DFT results

compound  symmetry  theory  result
TlNdSe2  R-3m  r2SCAN+rVV10 shifted to the HSE06 gap  refractive index in the long-wavelength limit 2.75; optical dielectric constant 7.57; refractive index at a wavelength of 589 nm 3.04; long-wavelength birefringence 0.040; optical birefringence at 589 nm 0.054; absorption threshold for vertical transitions at α = 1 μm⁻¹ 2.55 eV
cobalt phosphosulfide  P2_13  r2SCAN shifted to the HSE06 gap  refractive index in the long-wavelength limit 3.81; optical dielectric constant 14.5; refractive index at a wavelength of 589 nm 4.49; absorption threshold for vertical transitions at α = 1 μm⁻¹ 2.46 eV; calculated absorption onset relative to the band gap 0.39 eV; absorption threshold for vertical transitions at α = 10 μm⁻¹ 2.66 eV